According to PET-OMat-S (machine-learned potential), orthorhombic K₄Pd₂H₆BrCl (No. 44) has an arithmetic mean of the Voigt and Reuss shear moduli of 8.02 GPa, an E_Hill of 19.33 GPa, a frequency of the highest optical mode at Γ in the computed cell of 1975 cm⁻¹, a mixing energy relative to K₂PdH₃Cl and K₂PdH₃Br in the Amm2 structure of 1.201 meV atom⁻¹, a Voigt-Reuss-Hill Poisson ratio ν_VRH of 0.206 and a polycrystalline longitudinal elastic wave velocity v_l of 2.736 km s⁻¹. According to DD-r2SCANH, hexagonal perovskite Ba₅Ta₄O₁₅ has a calculated largest gap near E_F of 5.430 eV and a calculated HOMO-LUMO gap of 5.430 eV. When it is measured, the band gap is 3.9 eV (layered perovskite type, powder). At the hybrid DFT (HSE06) level, rhombohedral NaLiMn₂Cl₆ (No. 146) (remark: doubtful: it includes the strain energy of another functional's geometry) shows an E_form of -1.73 eV/atom. At the AM05 level, a neutral Sc vacancy (site 1 of 4) in Sc4In2AlN7 (Cm) (42-atom cell) (remark: doubtful: the moment doesn't fit the electron count, so bands are partly filled on this k-mesh) shows a M_tot per cell of 0.771 μB and a maximum local spin moment of 0.299 μB.